Calculated properties

* cesium rubidium plutonium oxide (Cs2Rb3PuO6) (C2/m): r²SCAN+U abs(m_spin) on Pu (SOC) 1.19 μ_B, net spin moment with SOC 0.97 μB per formula unit
* ScPuO4 (R-3m): r²SCAN+U abs(m_spin) on Pu (SOC) 2.71 μ_B, net spin moment with SOC 2.90 μB per formula unit
* Ni8Ir (I4/mmm): r2SCAN meta-GGA abs(m_spin) on Ni (SOC) 0.86 μ_B, abs(m_spin) on Ir (SOC) 0.88 μ_B, net spin moment with SOC 7.24 μB per formula unit
* YNiNpO6 (P-31c): r²SCAN+U abs(m_spin) on Ni (SOC) 1.66 μ_B
* ScHf2NbCo8 intermetallic (R3m): r2SCAN meta-GGA abs(m_spin) on Sc (SOC) 0.29 μ_B, abs(m_spin) on Hf (SOC) 0.27 μ_B, abs(m_spin) on Nb (SOC) 0.28 μ_B, abs(m_spin) on Co (SOC) 1.39 μ_B, net spin moment with SOC 8.58 μB per formula unit
* Sc6Fe2Bi intermetallic (Immm): r2SCAN meta-GGA abs(m_spin) on Sc (SOC) 0.25 μ_B, abs(m_spin) on Fe (SOC) 2.00 μ_B, net spin moment with SOC 1.27 μB per formula unit
* Ca3NpHf2N6 (C2/m): r2SCAN meta-GGA abs(m_spin) on Np (SOC) 2.34 μ_B
* Hf3Fe2Ni intermetallic (P4/mmm): r2SCAN meta-GGA abs(m_spin) on Fe (SOC) 1.39 μ_B, abs(m_spin) on Ni (SOC) 0.19 μ_B, net spin moment with SOC 1.51 μB per formula unit
* neptunium sulfide (Np2S3) (Pnma): r2SCAN meta-GGA abs(m_spin) on Np (SOC) 3.52 μ_B, net spin moment with SOC 7.73 μB per formula unit
* BrNU (R-3m): r²SCAN+rVV10 abs(m_spin) on U (SOC) 1.45 μ_B, net spin moment with SOC 1.87 μB per formula unit
* Ra2RuF8 (C2/m): r2SCAN meta-GGA abs(m_spin) on Ru (SOC) 1.14 μ_B
* VIr5Al4 intermetallic (P4/mmm): r2SCAN meta-GGA abs(m_spin) on V (SOC) 0.99 μ_B